InGaAl2Sb3As in Cm by DFT-LDA (remark: doubtful: it includes the strain energy of another functional's geometry) → formation energy -0.18 eV per atom
Mn4PtNi in Cmmm by GGA-PBEsol (remark: doubtful) → density of states within about 0.2 eV of the Fermi level 1.155 states/eV per atom, spin polarisation near the Fermi level -2.07 %, shear modulus (Hill average) 119.1 GPa, Young's modulus (Hill average) 287.9 GPa, largest spin moment on one atom 2.175 μB, Poisson's ratio (Hill average) 0.209
Ba2PtAu in Amm2, at 6 GPa by HSE12s (remark: without LO-TO splitting) → highest zone-center phonon frequency 125 cm⁻¹
SnTi2Se6 in C2/m by optB88-vdW → density of states within about 0.2 eV of the Fermi level 0.268 states/eV per atom
Ca2AgAs in Fm-3m by BEEF-vdW → bulk modulus 40 GPa
Y2RhGa3 in Cm by GGA-PBEsol → lowest optical phonon at the zone centre (negative if imaginary) 86.85 cm⁻¹, electron-phonon coupling constant λ 0.555, electrons' mean free path at 300 K 3.849 nm
Sc2BiSbO8 in Immm by DFT-LDA → calculated band gap 0.51 eV
NiAs-type MgSe by AFQMC → cohesive energy 3.597 eV/atom [experiment: MgSe (phase not stated): cohesive energy = 662 kJ/mol (heats of formation)]
ZrHfMo in I4mm, constrained to the ZrNbMo lattice by r2SCAN meta-GGA → density of states within about 0.2 eV of the Fermi level 1.366 states/eV per atom, mean Fermi velocity 3.344 10⁵ m/s, Drude plasma energy (mean over directions) 5.462 eV, Drude plasma energy (in the basal plane) 6.059 eV, Drude plasma energy (along c) 4.009 eV, resistivity times mean free path, ρλ (mean over directions) 6.736 10⁻¹⁶ Ω m²
Ge2PtSe6 in C2/m by r2SCAN+rVV10 → highest zone-centre vibration of the computed cell 267.6 cm⁻¹
gamma-InSe, (0001) biaxial strain, ε = -1.2% by rev-vdW-DF2 → energy relative to the unstrained cell 2.166 meV/atom, mean in-plane stress, positive in tension -0.912 GPa
stannite Cu2HgSnTe4 by GGA-PBEsol → volume 29.5 Å³ per atom